- BiGaO3 (I4/mcm): PBE effective mass of electrons 0.26 m₀